Simulation summary

H2HgF4 (C2/m, No. 12) was studied in rVV10 (remark: doubtful: two programs disagree under rVV10), where its m_e* equals 0.63 m_0.

Within r²SCAN, Nb2Ru3Sn2 (R3m, No. 160) (remark: doubtful: the gap is so narrow that the bands may be inverted) is found to have a m_e* of 0.27 m_0.

InLaTe2 (R3m, No. 160) was studied in mTASK, where its m_e* equals 0.65 m_0.

Within LDA, ordered CuAlSe0.5S0.5Te (C2, No. 5) is found to have a m_e* of 0.16 m_0.

Cs2NaAlBr3F3 (Fmm2, No. 42) was studied in r2SCAN+D3(BJ), where its m_e* equals 0.47 m_0.

Within LDA, NaLi2P (R3m) is found to have a m_e* of 0.17 m_0.

Within MS1, Sr2ZnO2ClBr (I4mm, No. 107) is found to have a m_e* of 0.37 m_0.

Within r²SCAN, AlVO4 (aluminum orthovanadate) (F-43m, No. 216) is found to have a m_e* of 3.40 m_0.

Within GGA-PBEsol, NaLiSO4 (I-4) is found to have a m_e* of 0.61 m_0.

Within r²SCAN, ordered SiSe1.5S0.5 (C2, No. 5) is found to have a m_e* of 0.50 m_0.

Within r²SCAN, Al7P6As (R3m, No. 160) is found to have a m_e* of 0.32 m_0.

Ca2InO3Cl (P4/nmm) was studied in vdW-DF-C09, where its m_e* equals 0.39 m_0.

Within HSE, MgAg2SiS4 (I-42m, No. 121) is found to have a m_e* of 0.25 m_0.

Within r²SCAN, Sr3Lu4O9 (R3) is found to have a m_e* of 0.42 m_0.

AlGa2BSb3As (Pm) was studied in HSE, where its m_e* equals 0.19 m_0.

FrK2F3 (P-3m1, No. 164) was studied in PBEsol+SOC, where its m_e* equals 0.41 m_0.